Simulation summary

Calculations on the reaction AlCpI* → Al(Cp)* + I* on Al-terminated γ-TiAl(110) with rev-vdW-DF2 yield a Al-I distance in the transition state (breaking bond) of 3.33 Å, a magnitude of the transition state's imaginary frequency (rigid slab) of 19 cm-1, a net Bader charge on the adsorbate in the transition state of -0.93 e and a zero-point correction to the forward barrier of 0.00 eV.